Task: estimate the PBEsol result for TiW2Sb (titanium tungsten antimonide) (P42/mmc, tetragonal).
Answer: E_f 0.00 eV/atom

Q: What does PBEsol give for PbO2 (lead dioxide) (I41/amd, tetragonal)?
A: The E_f is -0.82 eV/atom.
In experiments on PbO2 (tetragonal, P42/mnm), the formation enthalpy is -277.4 kJ/mol (298 K).